HSEsol predicts that RbNaCdTe2 [P3m1, #156] has a calculated band gap of 1.36 eV.

r²SCAN predicts that Sc2AgAl3 [P63/mmc, #194] has a calculated band gap of 0.00 eV.

r²SCAN predicts that K2ThO3 [C2/m, #12] has a calculated band gap of 4.36 eV.

HSE06 predicts that TlAuTe [P63/mmc, #194] has a calculated band gap of 0.00 eV.

r²SCAN+rVV10 predicts that RbRu2O5F [Cm, #8] has a calculated band gap of 0.78 eV.

HSE06 gives KAlP2S6 [Fdd2, #43] a calculated band gap of 3.66 eV.

an optimally tuned hybrid with spin-orbit coupling gives RbLuW2O8 [C2/c, #15] a calculated band gap of 5.72 eV.

PBE predicts that TaOsSi [Pnma, #62] has a calculated band gap of 0.00 eV.

r²SCAN+U gives CuVO3 [C2/m] a calculated band gap of 0.90 eV.

GW (G0W0 from r²SCAN) predicts that Li2SrGeO4 [I-42m] has a calculated band gap of 7.17 eV.

r²SCAN predicts that LaMnAl [P4/nmm, #129] has a calculated band gap of 0.00 eV.

HSE06 predicts that LaSI [R-3m, #166] has a calculated band gap of 3.45 eV.